Computed values

Q: What does r²SCAN+rVV10 give for an F atom (bonded to Ga; one of 3 alike) of gaseous gallium trifluoride (GaF3) (isolated-molecule calculation)?
A: The interatomic distance between bonded F and Ga atoms is 1.72 Å.